formula & symmetry & system & method & remark & result \\
\hline
reaction RhOCl2(g) → RhOCl(g) + Cl(g) & - & - & CCSD(T)//ωB97X-D3(BJ) & not checked against measurements; some of this molecule's thresholds have a large triples correction & BDE(0 K) 2.88 eV \\
an isolated pair of neutral B and Al atoms & - & lowest electronic state found, the interaction energy over the bare nuclei's repulsion & scalar-relativistic r2SCAN & not checked against measurements & ratio of the interatomic potential to the unscreened nuclear Coulomb repulsion at 0.3 Å 0.239; ratio of the interatomic potential to the unscreened nuclear Coulomb repulsion at 0.35 Å 0.199; ratio of the interatomic potential to the unscreened nuclear Coulomb repulsion at 0.4 Å 0.164; ratio of the interatomic potential to the unscreened nuclear Coulomb repulsion at 0.45 Å 0.135; ratio of the interatomic potential to the unscreened nuclear Coulomb repulsion at 0.5 Å 0.112; ratio of the interatomic potential to the unscreened nuclear Coulomb repulsion at 0.6 Å 0.0779 \\
TaN & P-6m2 & randomly placed N vacancies, 11.8 per 100 lattice sites, or 24% of the N sites & r2SCAN on PBEsol geometries & - & rough proportion of the projected density of states (PDOS) at the Fermi energy due to tantalum 93 %; rough proportion of the projected density of states (PDOS) at the Fermi energy due to nitrogen 7 % \\
InGaZnO4 in the amorphous phase & - & O atom (bonded to 1 In and 2 Zn; to 1 In, 1 Ga and 2 Zn without the defect; 3.63 Å from the defect) at an O vacancy (charge 0; the missing O was bonded to 2 Ga and 1 Zn; nearest metals In at 2.1 Å, Zn at 2.1 Å, Ga at 2.2 Å, Ga at 2.9 Å and In at 3.2 Å) & r2SCAN meta-GGA & not checked against measurements; a learned potential made the glass; with the core hole its sign may differ & O 1s binding energy shift in the initial-state approximation, relative to the O mean in the pristine film -0.40 eV; initial-state chemical shift of the O 1s XPS binding energy from the same atom's defect-free value -0.31 eV \\
gaseous V(OiPr)2⁺ & - & triplet, cation of: diisopropoxovanadium & r2SCAN-D4//ωB97X-D3(BJ) & the singlet is spin-contaminated, so the true gap is probably about twice this & electronic energy difference (singlet minus triplet) 0.15 eV \\
fluorinated α-Al2O3(0001), θ(F) = 15.3 nm⁻² & - & reaction Al* + F* + HNMe2(g) → Al(NMe2)* + HF(g) at a top Al atom (originally bonded to 3 O and 3 F), periodic surface cell, 1.37 nm² in area & ωB97M-V//r2SCAN+rVV10 & not checked against measurements & reaction energy of the ligand's uptake 1.87 eV \\
substitutional In at the Ir site 0.6 Å below the Si-terminated IrSi(011) surface & - & unit cell with b < a < c, In leaves the site during geometry optimization & rev-vdW-DF2 & this method missed its lab check on pure metals; reference state: a whole plane shifted sideways, so it may depend on the slab's size & impurity segregation energy, E(this site) − E(same site type 3.5 Å deep) -1.48 eV \\
Ti–Sn pair (neutral atoms, isolated) & - & b = 0 trajectory on the lowest electronic state found, as a function of relative translational energy & scalar-relativistic PBE0 & not checked against measurements & r_min at 1000 eV 0.606 Å; r_min at 3000 eV 0.4202 Å \\
aqueous [MoO2(H3SiO4)2(H2O)2] complex & - & distorted octahedral, singlet, ligand bound by 2 O, protonated at O ×6; ligand, in any protonation state: silicate & ωB97M-V/SMD//B3LYP-D4 with no outer waters & - & HOMO energy -10.994 eV; LUMO energy (may be a diffuse state) 0.097 eV; Gibbs energy of solvation in a continuum solvent -205.8 kJ/mol; molecular electric dipole moment 21.54 D \\
amorphous SiO2 film surface with an areal OH density of 4.1/nm² & - & reaction O-H* + Si3H8 → O-SiH(SiH3)2* + H2, 1.45 nm² supercell, gas pressure 10 Pa & transition-state theory on rev-vdW-DF2//r2SCAN+rVV10 & not checked against measurements; one patch of a glass that a learned potential made; the slab has a lower form & common logarithm of k_des in s⁻¹ for the volatile product at 250 °C 12.5 \\
hydroxylated anatase TiO2(001), with 4.7 terminal OH per nm² & - & etch step *Ti + *OH + HF(g) + NH3(g) → *Ti-F + H2O(g) + NH3(g) (HF turning OH into H2O, with NH3 as the proton's relay), 1.28 nm² cell & rev-vdW-DF2//r2SCAN+rVV10 & not checked against measurements & reaction energy ΔE = E(separated products) − E(separated reactants) -0.37 eV; overall reaction energy at the most favorable site found, separated reactants to separated products -0.43 eV \\
wurtzite GaN with B on 20.8% of the cation sites & - & stress-free, one quasi-random Ga38B10N48 cell & r2SCAN+rVV10 & - & volume per cation 20.13 Å³; c/a axial ratio 1.653; mean u parameter 0.3805 \\
HF2⁻-mediated Si–N bond breaking in the Si(NH2)2F-NHSiH3 cluster model of silicon nitride in water & - & microsolvated by 6 extra waters, 1 mol/L etchant, associative route & ωB97M-V/SMD//B3LYP-D4 & this method missed its lab check; probably overstates the barrier, as another protonated group would leave first; ωB97M-V's Si-N barriers are far below those from measured etch rates & overall free-energy barrier ΔG‡ (25 °C, largest climb from the reactants or any earlier minimum) 57.6 kJ/mol; log10 of the Eyring rate constant per bond (s⁻¹) at 25 °C and 1 M etchant 2.7 \\
Ir2Si & Pnma & structure optimized with r2SCAN, axes chosen so that c > a > b & LAK + Boltzmann transport with a constant relaxation time & the same calculation in r2SCAN missed its lab check on Hall coefficients for a constant mean free path; a component's sign depends on the scattering that is assumed & initial slope dρ_H/dB of the ordinary Hall resistivity for B ∥ a at 295 K (negative if electron-like) 4.64 ×10⁻¹⁰ m³/C; initial slope dρ_H/dB of the ordinary Hall resistivity for B ∥ b at 295 K (negative if electron-like) 1.56 ×10⁻¹⁰ m³/C; ordinary part of the weak-field Hall coefficient at 295 K for H//c (R_H < 0 if electron-like) 0.863 ×10⁻¹⁰ m³/C; ordinary Hall coefficient R_0 in the weak-field limit at 295 K, averaged over directions (negative for electron-like carriers) 2.35 ×10⁻¹⁰ m³/C \\
amorphous In-Zn oxide (In:Zn = 1:1) & - & In atom (with a share of the trapped electrons; neighbours O at 2.18, 2.21, 2.27, 2.35 and 2.41 Å; nearest metal Zn at 2.71 Å; 2.0 Å from the defect) at an O vacancy (charge 0; the missing O was bonded to 2 In and 3 Zn; nearest metals Zn at 1.7 Å, In at 2.0 Å, Zn at 2.2 Å, Zn at 2.6 Å and In at 2.6 Å) & r2SCAN meta-GGA & such values missed their lab check, which had only other elements; a learned potential made the glass; the sign means little, as η is near 1 & C_Q(¹¹⁵In) 207 MHz; quadrupolar asymmetry 0.85 \\
single Cr atom on freestanding pristine monolayer 1H-MoS2 & - & relaxed adsorbed position, 81 atoms per periodic cell of the sheet & HSE06+rVV10 on r2SCAN+rVV10 geometries & - & E_HOMO vs. vacuum level on the side with the atom -4.35 eV; LUMO energy referenced to vacuum at the atom-bearing face -3.94 eV \\